Computed values

A germanium atom occupying a tin lattice site (Ge_{Sn}) in manganese metastannate (MnSnO3) (space group No. 161) (site fraction 1/8) was studied in r2SCAN meta-GGA, where its total spin moment per cell equals 0.009 Bohr magnetons and its maximum spin magnetic moment on a single atom equals 4.078 Bohr magnetons. Within r²SCAN+D3(BJ), a 2D sheet of dibismuth tritelluride (Bi2Te3) (space group No. 166) (2 monolayers) is found to have an IP of 5.11 eV. Experiment gives Bi2Te3 (R-3m) an ionisation energy of 5.3 eV (photoemission threshold). Sn substituting for As (site 2 of 4) in GaAl5As6 (space group Pmm2) (1 in 12) was studied in MS2 (remark: doubtful: it includes the strain energy of another functional's geometry), where its substitution energy equals 2.19 eV. A 2D sheet of Sn2ZrPtS4Se4 was studied in DFT-LDA, where its calculated energy gap equals 0.55 eV. Within DFT-LDA, a neutral vacant aluminum site (Va_{Al}) (site 3 of 3) in ordered Ga0.25Al0.75N (space group No. 156) (vs. pure elements, 32 atoms/cell) is found to have a defect formation enthalpy ΔHf of 9.76 eV. Within r2SCAN meta-GGA, In2AlP2As (space group P3m1) is found to have a calculated max. energy gap near EF of 0.929 eV and a calculated energy separation between the highest filled and lowest empty states of 0.929 eV. The (100) surface of Au4NI (space group I-4m2) (3.6 Å film) was studied in r2SCAN meta-GGA, where its IP equals 4.50 eV. A slab model of the (11-20) surface of ordered Cd0.25Zn0.75S (approximately 8 Å thick, indexed in the ordered unit cell, with O on the outermost S sites) was studied in DFT (PBE), where its avg. NN distance rNN equals 2.235 Å, its thickness t measured between outermost atomic centres equals 6.001 Å and its minimum distance d_min from a substitution site to any atom in the rest of the slab equals 1.887 Å.